dissociation of adsorbed Mo(cyclo[CCHCHCHCHCH])(C6H6) into Mo(C6H6)* and cyclo[CCHCHCHCHCH]* on Mo(321) / rev-vdW-DF2 (remark: this method puts whole depositions too far uphill) / reaction energy at infinite separation of the adsorbed species: -0.20 eV
surface reaction N2H4(ads) → 2 NH2(ads) on Ru(0001) with 1.3 preadsorbed Cp ligands per nm², 1.59 nm² cell / rev-vdW-DF2 (remark: not checked against measurements) / reaction energy at infinite separation of the adsorbed species: -1.85 eV
splitting of surface-bound N2H4 into 2 surface-bound NH2 fragments on the (111) face of rhodium already carrying 3.0 CH2CHCH2 per square nanometer, 1.01 nm² cell / RPBE//rev-vdW-DF2 (remark: not checked against measurements) / reaction energy at infinite separation of the adsorbed species: -1.05 eV
amorphous SiO2 with 4.1 OH per nm², reaction O-H* + O-SiH2I* → (O)2SiH2* + HI (later ligand exchange; following O-H* + SiH2I2 → O-SiH2I* + HI; the grafted Si is bonded to one O of the surface), 1.45 nm² cell / ωB97M-V//r2SCAN+rVV10 (remark: not checked against measurements; one patch of a glass that a learned potential made) / reaction energy with products at infinite separation: 0.16 eV / energy change of reaction up to the adsorbed products: -0.11 eV / desorption energy of the gaseous product: 0.26 eV
decomposition of surface-bound H2 to 2 surface-bound hydrogen atoms on Ir(111) already carrying 15.5 Zn per nm², 1.03 nm² cell / RPBE//rev-vdW-DF2 (remark: not checked against measurements) / reaction energy at infinite separation of the adsorbed species: 1.08 eV